First-principles data

1. Au4 Mn1 Zr1 (P4/mmm): r2SCAN resistivity–mean free path product along the worst axis 18.3 ×10⁻¹⁶ Ω m², degree of spin polarization of the current 47 %
2. Ag2 In1 Mn2 S6 (C2/m): r2SCAN resistivity–mean free path product along the worst axis 78.9 ×10⁻¹⁶ Ω m², degree of spin polarization of the current 100 %
3. Al2 Nb1 V2 (C2/m): r2SCAN resistivity–mean free path product along the worst axis 31.7 ×10⁻¹⁶ Ω m²
4. Mg5InGa4 (P4/mmm): r2SCAN resistivity–mean free path product along the worst axis 8.26 ×10⁻¹⁶ Ω m²
5. Rh1 Sb1 Y2 (Amm2): r2SCAN resistivity–mean free path product along the worst axis 159 ×10⁻¹⁶ Ω m²
6. Ag1 Rh3 Zn4 (P4/mmm): r2SCAN resistivity–mean free path product along the worst axis 15.0 ×10⁻¹⁶ Ω m²
7. MgZr3Cu4 (I4/mmm): r2SCAN resistivity–mean free path product along the worst axis 15.5 ×10⁻¹⁶ Ω m², degree of spin polarization of the current -5 %
8. Ca2 Cu3 Ge4 Ni1 (P-4m2): r2SCAN resistivity–mean free path product along the worst axis 20.0 ×10⁻¹⁶ Ω m²
9. La5AlTe4 (I4/m): r²SCAN+rVV10 resistivity–mean free path product along the worst axis 33.2 ×10⁻¹⁶ Ω m²
10. Pd6AuBi2 (C2/m): r2SCAN resistivity–mean free path product along the worst axis 22.4 ×10⁻¹⁶ Ω m²
11. Fe1 Zn3 (P6_3/mmc): r2SCAN resistivity–mean free path product along the worst axis 32.8 ×10⁻¹⁶ Ω m², degree of spin polarization of the current 80 %
12. Co5 Ir1 (P-62m): r2SCAN resistivity–mean free path product along the worst axis 9.25 ×10⁻¹⁶ Ω m², degree of spin polarization of the current 27 %
13. Mg1 Pd4 Zn2 Zr1 (P4/mmm): r2SCAN resistivity–mean free path product along the worst axis 20.6 ×10⁻¹⁶ Ω m²
14. Ni10 P3 Zn1 (P-3m1): r2SCAN resistivity–mean free path product along the worst axis 35.8 ×10⁻¹⁶ Ω m²
15. Al4 Pt2 Sr1 (Pnma): r2SCAN resistivity–mean free path product along the worst axis 63.5 ×10⁻¹⁶ Ω m²
16. La3 Ru1 Sr1 (Cmmm): r2SCAN resistivity–mean free path product along the worst axis 31.0 ×10⁻¹⁶ Ω m²